DFT results

an H-occupied O vacancy in amorphous In-W oxide with In:W = 5:1 (mean over sites, Fermi level at the conduction band minimum, against ½O2 and ½H2) was studied in DD-PBE0 (remark: a learned potential made the glass; not checked against measurements; single trapped electrons weren't searched, and may be lower in hybrids; some of its traps are shallow in r2SCAN, and may ionise in a larger cell), where its formation energy (charge -1) equals 3.71 eV.